compound; space group; system; theory; remark; result
hydroxylated α-cristobalite SiO2(101) (single silanols, 4.9 OH/nm²); -; band of the bend of OH bonded to Hf and Si (one mode per cell) at the reacting site after the step O-HfCl3* + O → O-HfOCl2* + Cl (earlier: HfCl4 binds at O-H and loses Cl as HCl), simulation cell of 1.6 nm²; rev-vdW-DF2; "such values missed their lab check in r2SCAN+rVV10; the product may have lower forms"; harmonic wavenumber 1026 cm-1
an α-In2Se3-type monolayer of AlGaSe3 (Se-Al-Se-Ga-Se from the bottom); -; relaxed from a polar start, fourfold metal below and sixfold above; r2SCAN; "not checked against measurements; another form is lower than the polar one"; "VBM relative to the vacuum level above -6.387 eV; CB edge position vs. top vacuum level -4.932 eV"
TiSi (titanium monosilicide); Pnma, #62; (010) facet, FeB-type structure, axes b < c < a, 18.2 Å slab, relaxed in the 1×1 cell, cut between atomic planes 1.82 Å apart, with Ti and Si outermost on both sides; r2SCAN; -; electron work function 3.9 eV
a regular C-O bond near the interface of SiO2 on 4H-SiC(1-100); -; 0.4 Å into the amorphous SiO2 from interface 1, total charge 0, reaction: C-O + HF → C-F + H-O; r2SCAN; "one path at one site in one model; may include a change elsewhere in the stack; not checked against measurements"; "EIS relative to neutral site + HF(g) -0.22 eV; energy of the transition state with respect to the neutral site plus free HF 1.64 eV; relative energy of the final state (zero: separated neutral site and HF gas molecule) 0.90 eV"
adsorbate-free Pt(111) surface; -; ordered monolayer of the phosphonic acid C11H25O3P (R-PO(OH)2 → RPO3H* + ½ H2, R = undecyl); rev-vdW-DF2; "this kind of calculation missed its lab check; at one density or more, includes a rearrangement of the surface"; most stable coverage by energy per molecule (among 3.75, 4.28 and 5) 3.75 molecules/nm²
adsorbate-free Cu(100) surface; -; ordered monolayer of the sulfonic acid C10H5F17O3S (R-SO3H → RSO3* + ½ H2, R = 1H,1H,2H,2H-perfluorodecyl), 1-molecule cell, 2.25 molecules/nm²; r2SCAN+rVV10 on rev-vdW-DF2 geometries; not checked against measurements; "ΔE_rxn per molecule (vs uncoated surface + gas, negative if favourable) -2.32 eV; work function of the unfunctionalized surface 4.65 eV"
single In adatom at a triangular-microfacet step edge (B step) on the (111) face of Pd; -; -; transition-state theory on PBEsol; "the same calculation in r2SCAN+rVV10 missed its lab check on barriers; the program warned about an electronic state; the prefactor is assumed, and may be tenfold off"; "interlayer mass-transport rate per path, exchange mechanism, downward, at 25 °C 1.5e+06 s⁻¹; interlayer mass-transport rate per path, exchange mechanism, downward, at 100 °C 2.3e+07 s⁻¹; interlayer mass-transport rate per path, exchange mechanism, downward, at 250 °C 5.4e+08 s⁻¹; interlayer mass-transport rate per path, exchange mechanism, downward, at 400 °C 3.1e+09 s⁻¹"
bare TiN(100) surface; -; ordered monolayer of the amine C4H11N (R-NH2 → RNH2*, R = butyl), 2-molecule cell, 4.48 molecules/nm²; rev-vdW-DF2; -; "number of gauche dihedrals in the tail chains 0 per cell; mean count of surface attachment bonds 1 per molecule; mean molecule–substrate nitrogen–titanium bond distance 2.33 angstrom"
W(110) + 0.5 ML O (2×1, 3-fold hollow) + 21.2 F(ads) per nm²; -; cell area 1.13 nm²; r2SCAN+rVV10; a rebuilt layer, which a real surface needn't reach; "average Bader charge, before surface modification, on surface W atoms that receive 1 added F 0.46 e; average Bader charge on surface W atoms with 1 added F, after surface modification 0.76 e; mean bond length before surface modification of the W–O and W–W backbonds that stay unbroken (surface W that binds 1 of the added F atoms) 2.607 angstrom; average intact back-bond distance to O and W on the modified surface, for surface W coordinated by 1 added F 2.598 angstrom"
protonolysis reaction HfF4(g) + PH3(g) → Hf(PH2)F3(g) + HF(g); -; -; ωB97X-D3(BJ); -; "ΔS of reaction at 1 bar and 298 K 20.3 J/(mol K); ΔZPE_rxn -1.1 kJ/mol"
alpha-aluminium oxide; R-3c, #167; Ga_Al–Ca_Al center, charge 0, spin 1/2, about C1 symmetry, nucleus: Al with 6 O at 1.81 to 2.03 Å, 2.0 Å from the atom with the most spin; PBEsol on HSE06 geometries; -; "²⁷Al nuclear quadrupole coupling constant (NQCC) 4.89 MHz; Voronoi spin population of the atom -0.005 electrons"
amorphous In-Ga-Zn oxide (In:Ga:Zn = 5:1:3); -; H on metal at an O vacancy holding one H (charge +1); LAK on r2SCAN geometries; "such values missed their lab check, which had only other elements; a learned potential made the glass; some sites aren't minima in HSE06; some sites include a lasting rearrangement of the glass"; "²H quadrupole coupling e²qQ/h (C_Q), average magnitude over 18 sites 0.056 MHz; ²H C_Q magnitude (min. of 18 sites) 0.034 MHz; highest absolute value of C_Q(²H) across 18 sites 0.072 MHz; 1σ scatter of absolute ²H C_Q values over 18 sites 0.010 MHz; size of the quadrupole coupling C_Q of ²H, mean over the 3 sites where it's bonded to 1 Ga and 1 Zn 0.064 MHz; mean ²H abs(C_Q), 5 sites bonded to 2 In 0.061 MHz"
N substituting for O near the a-Al2O3/a-In3GaZn2O8 interface; -; mixed Ga/Zn coordination (2 Ga, 1 Zn), 2.4 Å inside a-In3GaZn2O8 from interface 1; r2SCAN; "one site in one model; includes a wider rearrangement of the stack; not converged with the cell's size; its depth differs with its charge; the same calculation in HSE06 missed its lab check"; effective correlation energy U for defect charge q = +4 -0.21 eV
CoCl2(10-14) with an extra CoCl2 formula unit; -; reaction Co* + 2 Cl* + 2 C2H6(g) → Co(C2H5)2(g) + 2 HCl(g) at the added Co atom (originally bonded to 4 Cl), cell area 1.49 nm²; RPBE//r2SCAN+rVV10; "r2SCAN+rVV10 missed its lab check on which materials etch; another spin state is close in energy; its electronic state is in doubt"; overall energy of reaction per atom etched 3.93 eV
adlayer of Me-amd on Al/Cu-terminated θ-CuAl2(101); -; 1.41 nm² cell, Me-amd: N,N'-dimethylacetamidinate; r2SCAN+rVV10//rev-vdW-DF2; "not checked against measurements; the surface itself rearranges"; "average formation energy ΔE_form per adsorbed species at 2.1 adsorbates/nm², with gaseous CH4, NH3 and H2 as references 3.41 eV; average formation energy ΔE_form per adsorbed species at 2.8 adsorbates/nm², with gaseous CH4, NH3 and H2 as references 3.47 eV"
rutile stannic oxide; -; As_O center, defect charge +3, off-center As resembling an interstitial next to a vacancy, scattering by free carriers excluded, 1e20 defects per cm³; r2SCAN + T-matrix and Boltzmann transport; this method missed its lab check on dopants that give free carriers; "mode-averaged phonon scattering rate at 1.5 THz due solely to defect-induced mass disorder 0.22 ns⁻¹; mode-averaged phonon scattering rate at 2 THz due solely to defect-induced mass disorder 0.83 ns⁻¹; mode-averaged phonon scattering rate at 3 THz due solely to defect-induced mass disorder 19 ns⁻¹; mode-averaged phonon scattering rate at 4 THz due solely to defect-induced mass disorder 15 ns⁻¹; mode-averaged phonon scattering rate at 6 THz due solely to defect-induced mass disorder 24 ns⁻¹; mode-averaged phonon scattering rate at 8 THz due solely to defect-induced mass disorder 27 ns⁻¹"
dicobalt hexacarbonyl tert-butylacetylene adsorbed on bare Si0.5Ge0.5(100), with buckled dimers (p(2×2)); -; adsorbed as the whole molecule, 0.41 per square nanometre; RPBE-D3//r2SCAN+rVV10; "the same calculation in r2SCAN+rVV10 missed its lab check; partly dissociated, with a bond stretched by over 18%; one random arrangement of the alloy"; adsorption energy, negative when adsorption is favourable -1.96 eV
protonolysis reaction Al(C2H5)3(g) + HBr(g) → Al(C2H5)2Br(g) + C2H6(g); -; -; transition-state theory with Eckart tunneling on PBE0-D3(BJ)//ωB97X-D3(BJ); "the same calculation in ωB97M-V missed its lab check on rates; overstated, as the saddle lies below the reactants"; "log10 of the bimolecular rate constant in cm³/(molecule·s) at 100 °C (high-pressure limit) -10.9; log10 of the bimolecular rate constant in cm³/(molecule·s) at 200 °C (high-pressure limit) -11.4; log10 of the bimolecular rate constant in cm³/(molecule·s) at 300 °C (high-pressure limit) -11.7; log10 of the bimolecular rate constant in cm³/(molecule·s) at 400 °C (high-pressure limit) -11.9"
Ga dangling bond (two Sb and one O neighbours) near the interface of Al2O3 on Ga-terminated GaSb(001); -; 0.2 Å into the GaSb from interface 1, the upper cation-terminated (001) face of GaSb against Al2O3, total charge 0, reaction: Ga• + H2O → Ga-OH + H; HSE06; "one path at one site in one model; the released atom ends up bonded, not free; the reactants have a lower arrangement; not checked against measurements"; initial-state energy relative to the isolated neutral dangling bond and gas-phase H2O 0.32 eV
GaN (gallium(III) nitride); -; P_N–Ca_Ga center, spin magnetic moments of 1 and 0 μB in charge states +2 and +1, respectively, metastable in charge state +1; HSE06; "it has rearranged away from the named sites; one charge is never the lowest (negative U); such values missed their lab check"; emission bandwidth at 0 K for electron capture by a center of charge +2 0.40 eV
the reaction cyclo[C(CC)CCHCHCH]* → cyclo[C(CC)CCCHCH]* + H* on Al/Ru-terminated RuAl(110); -; -; rev-vdW-DF2; this method missed its lab check; Ea from the adsorbed reactant 0.95 eV
β-silicon nitride; -; Ge_Si–C_N center, ground-state configuration in each charge state; DD-r2SCAN; "the supercell may bias an open shell's anisotropy; not checked against measurements"; "slope of the defect formation energy versus biaxial strain in the (001) plane (tensile positive) for charge state 0 -276 meV/%; dE_f/dε for uniaxial stress ∥ [100] (ε > 0 in tension, q = 0, min. over orientations) -86 meV/%; dE_f/dε for uniaxial stress ∥ [100] (ε > 0 in tension, q = 0, max. over orientations) -70 meV/%"
the gas-phase abstraction Cu(dmap)2 + CH3 → Cu(CH3N(CH3)CH2C(CH3)O)(dmap) + CH4; -; dmap: 1-dimethylamino-2-propoxide; ωB97X-D3(BJ); -; "bond length r(C–H) (reactant 1, reacting bond) 1.12 angstrom; MBO(C–H) for the reacting bond in the first reactant 0.91; Hirshfeld atomic charge on copper in reactant 1 0.57 e; Hirshfeld (stockholder) charge on the carbon atom at the site of reaction in the first reactant -0.01 e"
monoclinic zirconium oxide; -; Ti_Zr–Si_Zr center, charge -1, spin 1/2, about C1 symmetry, nucleus: Zr with 7 O at 2.06 to 2.29 Å, 3.34 Å from the atom with the most spin; r2SCAN on HSE06 geometries; not checked against measurements; CQ(⁹¹Zr) -21.8 MHz
N-adatom-decorated AlN(0001)-(2×2) covered with H apart from the reacting site; -; reaction C2H5* + H* → C2H6(g) (recombinative desorption) at an adatom and the nearest rest atom (N-C2H5 and Al-H), surface supercell of 1.00 nm²; RPBE//r2SCAN+rVV10; "r2SCAN+rVV10 missed its lab check on barriers; a lower path may exist"; "forward reaction barrier, Ea,fwd 3.63 eV; reverse activation energy from the adsorbed products 2.20 eV"
Rh_2/IrO2(110) (clean surface); -; lowest-energy isomer identified, without surface reaction; RPBE; "the same calculation in r2SCAN+rVV10 missed its lab check; may include a change of the surface itself; the thin slab distorts"; "Eb = [n E_adatom/slab − E_cluster/slab − (n − 1) E_slab]/n 0.55 eV; E_(N−1) + E1 − EN (adsorbed clusters and isolated adatom) 1.10 eV; energy per atom above the bulk-metal reference 1.27 eV; mean adsorption energy per atom relative to free atoms (positive = exothermic) 3.71 eV"
reaction 5 MoOCl4(g) + 26 SiH3Cl(g) → Mo5Si3(s) + 5 SiCl4(g) + 13 SiCl2(g) + 5 SiO(g) + 39 H2(g); -; -; ωB97M(2) with measured sublimation enthalpies and rev-vdW-DF2's formation energy of the solid; the same calculation in ωB97M-V missed its lab check; enthalpy change of the reaction at 298 K 3.72 eV
vitreous GeSe; -; one He atom, at one cell's bottleneck, in a ring of 11 Ge and 5 Se atoms, centred 2.15 Å from the nearest atom of the undisturbed glass, closest contact He to Se 2.54 Å; rev-vdW-DF2 on r2SCAN+rVV10 geometries; "not checked against measurements; a learned potential made the glass"; "Ea for permeation (highest transition state on the easiest route through the glass vs. the free gas) 0.69 eV; diffusion energy barrier ΔE_diff (top of the easiest pathway through the glass, with the lowest-energy site as zero) 0.62 eV"
amorphous Ga-Zn oxide (Ga:Zn = 1:2); -; "Zn atom (neighbours O at 1.92, 2.01 and 2.02 Å; H at 1.74 Å; nearest metal Zn at 2.60 Å; 1.74 Å from the defect) at an O vacancy holding one H (charge -1; as H on metal; the missing O was bonded to 1 Ga and 3 Zn; nearest metals Zn at 1.3 Å, Ga at 1.7 Å, Zn at 2.0 Å, Zn at 2.1 Å and Zn at 3.2 Å)"; LAK ΔSCF on r2SCAN geometries; "not checked against measurements; a learned potential made the glass; it may ionize in a larger cell; metals trap two of the electrons, and in HSE06 such forms are almost never as stable as charge +1; without the cell's charged background, about 0.2 eV higher per unit of positive charge"; zinc 2p core-level binding energy minus its mean value in the film without defects -0.21 eV
O vacancy with 2 N in place of 2 O beside it near the interface of Al2O3 on Al0.25Ga0.75N(0001); -; depth 0.8 Å in a-Al2O3 from interface 1 with the Ga face (0001) of Al0.25Ga0.75N; HSE06; one site in one model; M_tot (spin) for charge state 0 0.00 μB
Sr and Sn co-doped wurtzite GaN (8.33% and 8.33% of cation sites, respectively); -; unstressed, disorder represented by a single Ga40Sr4Sn4N48 quasirandom cell; r2SCAN+rVV10; not checked against measurements; longitudinal sound velocity v33^D 7.27 km/s
the reaction CHOH* → COH* + H* on Si-terminated HfSi(210) (axes b < c < a); -; -; harmonic transition-state theory on rev-vdW-DF2; this method missed its lab check on barriers; "lg(k_fwd/s⁻¹) at 200 °C 2.4; lg(k_fwd/s⁻¹) at 300 °C 4.3; lg(k_fwd/s⁻¹) at 400 °C 5.6; log10 of the reverse rate constant in s⁻¹ at 300 °C, per site at unit coverages 7.3"